When magnesium at the tellurium position in alpha-TeO2 is calculated with r²SCAN with HSE06 band edges (remark: the host's gap may be too narrow; the carriers probably lie mostly on the host's atoms), the transition level above valence band (0/-2) is 1.12 eV and the transition level below conduction band (0/-2) is 3.04 eV.

We ran HSE06 on Ce on Zr's site in ZrO2 (space group Pca21) (remark: less sure for a partly filled d or f shell; the host's gap may be too narrow; not checked against measurements) and found that its transition level above valence band (0/-1) is 3.40 eV and its transition level below conduction band (0/-1) is 2.12 eV.

When iodine at the tellurium position in zinc-blende ZnTe is calculated with G0W0@r²SCAN + r²SCAN+rVV10 relaxation energies (remark: spin-orbit coupling matters here, and is left out; not converged with the cell's size; not checked against measurements), the transition level above valence band (+1/-1) is 2.36 eV.

We ran DD-r²SCAN on a molybdenum interstitial defect in 4H-SiC (M_tot = 3 μ_B at q = +3, M_tot = 2 μ_B at q = +2) (remark: the spin is unsure) and found that its transition level above valence band (+3/+2) is 0.51 eV and its transition level below conduction band (+3/+2) is 2.99 eV.

We ran rev-vdW-DF2 on free-standing 2H-WSe2 monolayer with an B interstitial inside the layer (remark: the same atoms are lower as another defect; such values missed their lab check) and found that its transition level above valence band (+1/0) is 0.48 eV, its transition level below conduction band (+1/0) is 1.12 eV, its transition level relative to the vacuum level (+1/0) is -4.83 eV, its transition level above valence band (0/-1) is 1.04 eV, its transition level below conduction band (0/-1) is 0.56 eV and its transition level relative to the vacuum level (0/-1) is -4.27 eV.

When tellurium at the oxygen position in monoclinic HfO2 (O site with 3 Hf ligands, mean bond length 2.08 Å, net spin moment 0 μB when the charge is 0 and 1 μB when it is -1) is calculated with DD-r²SCAN, the transition level above valence band (0/-1) is 5.89 eV and the transition level below conduction band (0/-1) is 0.69 eV.

We ran DD-RSH-CAM on hydrogen at the selenium position in γ-InSe (space group R3m) (at the 3a Wyckoff position with 3 In nearest neighbours, average distance 2.65 Å) (remark: this method missed its lab check) and found that its transition level above valence band (+1/-1) is 0.88 eV and its transition level below conduction band (+1/-1) is 0.57 eV.

When interstitial Pd in zinc-blende InP (space group F-43m) is calculated with DD-RSH-CAM (remark: a lower state may be missing; less sure for a partly filled d or f shell; this method missed its lab check), the transition level above valence band (+1/0) is 0.18 eV and the transition level below conduction band (+1/0) is 1.27 eV.